Q: What does DFT-HSE06 give for CsRbWF6 (P3m1, No. 156) (remark: doubtful)?
A: The calculated lowest direct bandgap is 1.355 eV.

Q: What does DFT-r2SCAN give for Cd2HgSeTe2 (C2)?
A: The calculated lowest direct bandgap is 0.971 eV.

Task: estimate the DFT-r2SCAN result for GaAlN2 (R3m) (+0.5% uniaxial strain along [11-20]).
Answer: calculated lowest direct bandgap 3.162 eV

Q: What does DFT-PBEsol give for rubidium hexafluorobromate(V) (RbBrF6) (R-3m, No. 166) (+3% (10-10) biaxial strain, out-of-plane dimension fixed)?
A: The calculated lowest direct bandgap is 4.050 eV.

Q: What does DFT-HSE06 give for tritin tetroxide (Sn3O4) (P2_1/c, No. 14) (+3.6% (100) biaxial strain)?
A: The calculated lowest direct bandgap is 3.100 eV.

Task: estimate the evGW@r²SCAN result for Si7Ge9 (P3m1, No. 156) (under uniaxial strain of +2.4% in the [0001] direction).
Answer: calculated lowest direct bandgap 1.239 eV

Task: estimate the DFT-HSE06 result for ZnCd3Te4 (Amm2, No. 38).
Answer: calculated lowest direct bandgap 1.576 eV

Q: What does DFT-HSE06 give for Li2GeSe2Te (Imm2, No. 44) (+1.5% (001) biaxial strain)?
A: The calculated lowest direct bandgap is 1.922 eV.